First-principles data

one molecule of CO₂ on a suspended monolayer h-BN membrane lacking one nitrogen atom and the three atoms bonded to it (all 6 pore-rim atoms replaced by oxygen), at the transition state for passing through by r²SCAN+rVV10 -> highest harmonic vibrational frequency of the guest (sheet fixed) 2450 1/cm, frozen-sheet ν̃_harm of the 2nd highest guest mode 1364 1/cm, harmonic vib. freq. of the guest (3rd highest, fixed host) 643 1/cm, 4th highest normal-mode frequency of the guest in the harmonic, frozen-sheet approximation 641 1/cm, 5th highest normal-mode frequency of the guest in the harmonic, frozen-sheet approximation 262 1/cm, 6th highest normal-mode frequency of the guest in the harmonic, frozen-sheet approximation 252 1/cm